Simulation summary

Within MACE-MPA-0 (machine-learned potential), Cs4NaLi3Si2O8 (space group P1) is found to have an average volume per atom of 18 Å3/atom.
Within PBEsol+U, sodium lithium copper oxide (NaLi3Cu4O4) (space group Imm2) (remark: doubtful) is found to have an effective mass of electrons of 0.71 m₀.
TiWGe2Si2 (space group F222) was studied in GGA-PBEsol, where its a equals 4.730 Å, its lattice constant b equals 8.358 Å and its lattice parameter c equals 8.697 Å.
Within GGA-PBE, Bi3GaO6 (space group R3) is found to have an average volume per atom of 15 Å3/atom.
Within r2SCAN meta-GGA, a v_Sn^0 center (6-fold site) in spinel tritin tetranitride (space group Fd-3m) (28-atom cell) (remark: doubtful) is found to have a maximum local spin moment of 0.547 Bohr magnetons.
A sheet of CdBiO2Cl (space group P21/m) (1 layer) was studied in PBE+D3(BJ), where its mean nearest-neighbor separation equals 2.233 Å, its thickness excluding van der Waals radii equals 6.057 Å, its a equals 4.262 Å and its lattice constant b equals 7.522 Å.
WTeMoO9 (space group P3m1) was studied in PET-OMAD-S (machine-learned potential) (remark: doubtful: the cell and its end members may not have kept one structure), where its alloy formation enthalpy from the P-3m1 parent compounds W2MoO9 and Te2MoO9 equals -16.53 meV per atom.
Within GGA-PBEsol, Sb4SeS2Te3 (space group Cm) is found to have a crystallographic density D_x of 5.989 g cm⁻³, a mean nearest-neighbor separation of 2.707 Å, an a of 18.49 Å, a lattice constant b of 4.147 Å, a lattice parameter c of 7.385 Å and a β angle of the conventional unit cell of 97.39 °.
The (110) surface plane of aluminium antimonide (AlSb) (8.8 Å film) was studied in HSE06@PBE, where its calculated energy band gap equals 1.4 eV. In experiments on bulk AlSb (zincblende, F-43m), the band gap is 1.62 eV.
Within PW91, Hf3GeO8 (space group C2/m) (remark: doubtful: it includes the strain energy of another functional's geometry) is found to have a formation energy from the elements of -3.1 eV per atom.
Within DFT-LDA, Zr2NbCN2 (space group Imm2) (remark: doubtful: it includes the strain energy of another functional's geometry) is found to have a formation energy from the elements of -1.6 eV per atom.
Within r2SCAN meta-GGA, a Bi_Re center in MoReS2Te2 (space group Imm2) (1 in 4) is found to have an a of 7.600 Å, a lattice constant b of 7.325 Å, a lattice parameter c of 10.42 Å, a mean distance between the dopant and its 3 nearest neighbours of 2.819 Å and a relative variation of the volume per atom of 8.485 %.
Within r2SCAN+D4, Th2Ga intermetallic (space group I4/mcm) is found to have a density of states within about 0.4 eV of the Fermi energy of 0.969 states/eV per atom.
CdZnGeO4 (space group Pmma) was studied in MACE-MPA-0+D3(BJ) (machine-learned potential), where its bulk elastic modulus equals 148 GPa.
The (100) surface plane of magnesium metagermanate (MgGeO3) (space group C2/m) (16.0 Å film) was studied in GGA-PBEsol, where its γ_surf equals 0.9 J m⁻².
Within HSE06@PBE, the (110) surface plane of orthorhombic tridymite (silicon(IV) oxide) (space group C2221) (13.1 Å film) is found to have an ionization potential (IP) of 8.3 eV. In experiments on SiO2 (amorphous), the ionisation energy is 9.4 eV.
Within GGA-PBEsol, a Sn_Ge^0 center (site 2 of 4) in ordered Sn0.2Ge0.8 (space group C2/m) (30-atom cell, Ge-rich) is found to have an energy of formation of 0.0 eV.
The (11-20) surface of Zn5SeTe4 (space group R3m) (8.5 Å film) was studied in r2SCAN meta-GGA, where its mean nearest-neighbor separation equals 2.542 Å, its vertical distance between the film's topmost and bottommost nuclei equals 6.963 Å and its shortest nearest-neighbor distance equals 2.386 Å.
Within rev-vdW-DF2, an ultrathin sheet of carbon (C) (space group R-3m) (2 layers) (remark: doubtful) is found to have a work function of 4.4 eV. Experiment gives C (graphene) a work function of 4.5 eV (monolayer, neutral graphene).
ordered In4Se2.75S0.25 (space group Pm) was studied in DFT-LDA, where its crystallographic density D_x equals 6.276 g cm⁻³, its mean nearest-neighbor separation equals 2.680 Å, its a equals 12.10 Å, its lattice constant b equals 4.074 Å, its lattice parameter c equals 14.70 Å and its β angle of the conventional unit cell equals 90.10 °.
The (010) surface plane of tungsten molybdenum oxide (WMoO5) (space group Amm2) (7.5 Å film) was studied in GGA-PBEsol (remark: doubtful), where its density of states within about 0.2 eV of the Fermi energy equals 0.323 states/eV per atom.
Within MACE-MPA-0 (machine-learned potential), Sn2CdSeTe2 (space group P21/m) is found to have an average volume per atom of 30 Å3/atom.
Within GGA-PBEsol, the (010) surface plane of aluminum indium arsenide (AlIn5As6) (space group Cm) (6.4 Å film) is found to have an ionization potential (IP) of 5.0 eV.
Within PBE+D3(BJ), the (100) surface plane of lanthanum lutetium sulfide (LaLuS3) (space group P21/m) (20.6 Å film) is found to have a calculated energy band gap of 2.0 eV.